Simulation summary

tetragonal Ba2CuIrO6 (space group I4/mmm) by HSE06 hybrid DFT -> calculated Eg^dir 1.88 eV
cubic TiPdCuAl (space group F-43m) by r2SCAN meta-GGA -> formation enthalpy -0.57 eV/atom
tetragonal La2PtCu4Ga3 (space group P-4m2) by r2SCAN meta-GGA -> mean atoms-in-molecules (AIM) basin volume for La 21.6 Å3, mean atoms-in-molecules (AIM) basin volume for Pt 23.0 Å3, mean atoms-in-molecules (AIM) basin volume for Cu 15.9 Å3, mean atoms-in-molecules (AIM) basin volume for Ga 17.7 Å3
C14H12Cl2N2O (space group P-1) by r2SCAN+rVV10 -> mean atoms-in-molecules (AIM) basin volume for C 9.6 Å3, mean atoms-in-molecules (AIM) basin volume for H 6.3 Å3, mean atoms-in-molecules (AIM) basin volume for O 18.1 Å3, mean atoms-in-molecules (AIM) basin volume for N 12.8 Å3, mean atoms-in-molecules (AIM) basin volume for Cl 30.7 Å3